Simulation summary

α-cristobalite SiO$_2$(101) with a surface NH$_2$ density of 4.9 nm⁻², C atom (in CHO; bonded to H and O, and to N of the surface) of reacted CO (turned into CH2NO (with NH2 from the slab, on Si)), surface coverage 0.61 nm⁻²
functional: r²SCAN ΔSCF on r²SCAN+rVV10 geometries
remark: not checked against measurements; one of several forms of this termination; the surface is metastable, as it has a lower form; other products may be lower; less sure, as electrons probably drifted into a level that the hole pulls down
C 1s BE shift (reference: C attached to O in CO vapor): -3.97 eV
final-state relaxation contribution to the C 1s chemical shift from carbon bonded to oxygen in the free CO molecule: -3.02 eV

diniobium nitride (Nb$_2$N) in P$\bar{3}$1m, No. 162, Zr impurity, element-rich limits at μ$_i$ = μ$_i$(pure element) or where a vacancy formation energy reaches zero, other compounds neglected
functional: RPBE on r²SCAN geometries
remark: the same calculation in r2SCAN missed its lab check
equilibrium activation energy for diffusion by the Nb vacancy mechanism, relative to its most stable site (Nb-rich limit): 5.63 eV
activation energy for Nb-vacancy-mediated diffusion at equilibrium under N-rich conditions, referenced to the most stable site: 4.41 eV